Simulation summary

With GAM, we obtain for HfGe2 (Fddd) (lattice fixed to that of TiGe2) an electronic density of states near the Fermi level (within about 0.2 eV) of 0.276 states/eV per atom. With WC, we obtain for Mg3Pt2Au (P4/mmm) an electronic density of states near the Fermi level (within about 0.2 eV) of 0.254 states/eV per atom. Calculations on Ti2NSb (P63/mmc) with DFT-LDA yield an electronic density of states near the Fermi level (within about 0.2 eV) of 0.490 states/eV per atom. With DFT (r2SCAN), we obtain for TiPt5 (Cmmm) (lattice fixed to that of TiRu5) an electronic density of states near the Fermi level (within about 0.2 eV) of 0.713 states/eV per atom. Calculations on Sr2CaAg (P4mm) with DFT (PBEsol) yield an electronic density of states near the Fermi level (within about 0.2 eV) of 0.960 states/eV per atom, a directionally averaged bare plasma frequency of 3.317 eV, an in-plane Drude plasma frequency of 3.163 eV, a Drude plasma energy ħω_p along the c axis of 3.606 eV, an orientation-averaged ρλ product of 22.15 10⁻¹⁶ Ω m² and a ρ0λ within the basal plane of 23.46 10⁻¹⁶ Ω m². Calculations on HfZr3N (Pm-3m) with DFT (r2SCAN) yield an electronic density of states near the Fermi level (within about 0.2 eV) of 0.837 states/eV per atom, a polycrystalline shear modulus in the Voigt-Reuss-Hill approximation of 77.87 GPa, a Hill Young's modulus EH of 197.6 GPa, a C11 of 221.1 GPa, a C12 of 102.8 GPa and a C44 of 93.59 GPa. Calculations on LaCo3Pd2 (Cmmm) (ε_[010] = -2%, uniaxial) with HISS yield an electronic density of states near the Fermi level (within about 0.2 eV) of 0.288 states/eV per atom, a spin polarisation in the vicinity of the Fermi level of -9.81 %, a maximum local spin moment of 2.243 μ_B, a ΔE vs. the undeformed cell of 2.940 meV per atom and a uniaxial stress (tension positive) of -2.598 GPa. Calculations on CuSiSO2 (Pmc21) (at 1 GPa) with rVV10 yield an electronic density of states near the Fermi level (within about 0.2 eV) of 0.342 states/eV per atom and a spin polarisation in the vicinity of the Fermi level of -56.36 %. Calculations on YNb2Ni2 (I4/mmm) with DFT (PBEsol) yield an electronic density of states near the Fermi level (within about 0.2 eV) of 1.407 states/eV per atom. With DFT (r2SCAN), we obtain for Mo3Ru (P2/m) an electronic density of states near the Fermi level (within about 0.2 eV) of 0.921 states/eV per atom and an average Fermi velocity of 4.513 10⁵ m/s. Calculations on Pd3Cu5 (Cmmm) with DFT (PBEsol) (remark: doubtful) yield an electronic density of states near the Fermi level (within about 0.2 eV) of 0.470 states/eV per atom. Calculations on Pd4Se (P-421c) with WC yield an electronic density of states near the Fermi level (within about 0.2 eV) of 0.479 states/eV per atom. Calculations on TiHf2B6 (P6/mmm) with hybrid DFT (HSE06) yield an electronic density of states near the Fermi level (within about 0.2 eV) of 0.096 states/eV per atom. Calculations on LaPtAs (P-6m2) with DFT (PBEsol) yield an electronic density of states near the Fermi level (within about 0.2 eV) of 0.383 states/eV per atom, an average Fermi velocity of 3.543 10⁵ m/s, a polycrystalline shear modulus in the Voigt-Reuss-Hill approximation of 43.45 GPa, a Hill Young's modulus EH of 115.5 GPa, a C11 of 207.5 GPa and a C12 of 130.8 GPa. With OFR2, we obtain for ordered Cd0.8Zn0.2Se (R-3m) an electronic density of states near the Fermi level (within about 0.2 eV) of 0.297 states/eV per atom. With DFT (r2SCAN), we obtain for SrAuCuGe2 (I-4m2) (+2.25% equibiaxial strain in (001), other strain components zero) an electronic density of states near the Fermi level (within about 0.2 eV) of 0.314 states/eV per atom, a ΔE vs. the undeformed cell of 10.47 meV per atom and an average in-plane stress (tensile positive) of 3.557 GPa.